1. rhombohedral Ba$_7$CaIr$_2$O$_{12}$ (R32, rhombohedral): HSE06 magnitude of the largest Ir magnetic moment within atomic spheres 0.52 μB
2. triclinic RbPtF$_6$ (P$\bar{1}$, triclinic): HSE06 magnitude of the largest Pt magnetic moment within atomic spheres 0.44 μB, magnitude of the largest F magnetic moment within atomic spheres 0.10 μB
3. MnH2I5 (P1, no. 1): HSE06 magnitude of the largest Mn magnetic moment within atomic spheres 4.48 μB, magnitude of the largest I magnetic moment within atomic spheres 0.22 μB
4. rhombohedral InCr$_2$VO$_6$ (R3, rhombohedral): HSE06 magnitude of the largest Cr magnetic moment within atomic spheres 2.46 μB, magnitude of the largest V magnetic moment within atomic spheres 1.55 μB
5. triclinic Cu$_9$(PO$_4$)$_8$ (P$\bar{1}$, triclinic): HSE06 magnitude of the largest Cu magnetic moment within atomic spheres 0.77 μB
6. monoclinic CaV$_2$(HPO$_4$)(PO$_4$)$_2$ (P2$_1$/c, monoclinic): HSE06 magnitude of the largest V magnetic moment within atomic spheres 1.56 μB
7. tetragonal Tl$_4$WF$_6$ (P4/mnc, tetragonal): HSE06 magnitude of the largest W magnetic moment within atomic spheres 1.46 μB
8. orthorhombic Ca$_2$LaCu$_2$GaO$_7$ (Ima2, orthorhombic): HSE06 magnitude of the largest Cu magnetic moment within atomic spheres 0.69 μB
9. monoclinic TlMnF$_4$·H$_2$O (C2/c, monoclinic): HSE06 magnitude of the largest Mn magnetic moment within atomic spheres 3.29 μB [experiment: TlMnF4(H2O) (phase not stated): ordered moment = 3.39 μB (powder, for Mn, neutron diffraction)]
10. rhombohedral Ca$_3$FeRhO$_6$ (R$\bar{3}$c, rhombohedral): HSE06 magnitude of the largest Fe magnetic moment within atomic spheres 4.00 μB, magnitude of the largest O magnetic moment within atomic spheres 0.12 μB
11. monoclinic CrO(AsO$_4$) (P2$_1$/c, monoclinic): HSE06 magnitude of the largest Cr magnetic moment within atomic spheres 0.93 μB, magnitude of the largest O magnetic moment within atomic spheres 0.28 μB
12. orthorhombic FeOF (Pmn2$_1$, orthorhombic): HSE06 magnitude of the largest Fe magnetic moment within atomic spheres 3.91 μB, magnitude of the largest O magnetic moment within atomic spheres 0.12 μB [experiment: FeOF (tetragonal, P42/mnm): ordered moment = 4.8 μB (for Fe, neutron diffraction)]
13. triclinic TiCl$_3$ (P$\bar{1}$, triclinic): HSE06 magnitude of the largest Ti magnetic moment within atomic spheres 0.81 μB
14. MnPoI6 (P-31m): HSE06 magnitude of the largest Mn magnetic moment within atomic spheres 4.63 μB
15. rhombohedral CaMg$_2$Rh$_3$O$_8$ (R3m, rhombohedral): HSE06 magnitude of the largest Rh magnetic moment within atomic spheres 0.19 μB
16. MgCoSn2V3(PO4)6 (P1): HSE06 magnitude of the largest Co magnetic moment within atomic spheres 2.58 μB, magnitude of the largest V magnetic moment within atomic spheres 1.52 μB